Calculated properties

At the r2SCAN+rVV10 level, one Na atom on free-standing pristine graphene (where it lands) (remark: the spin state depends on the k-mesh) shows a Hirshfeld magnetic moment of Na of 0.00 μ_B and a total magnetisation of 0 μ_B. At the r2SCAN+rVV10 level, 1T-HfS2 monolayer, free-standing, with adjacent upper-face and lower-face S vacancies at minimum separation and one Na atom (at the site of strongest binding) (remark: the spin state depends on the k-mesh) shows a Hirshfeld magnetic moment of Na of 0.00 μ_B and a total magnetisation of 1 μ_B. At the r2SCAN+rVV10 level, one Na atom on free-standing pristine monolayer 1H-MoS2 (where it lands) (remark: the spin state depends on the k-mesh) shows a Hirshfeld magnetic moment of Na of 0.00 μ_B and a total magnetisation of 1 μ_B.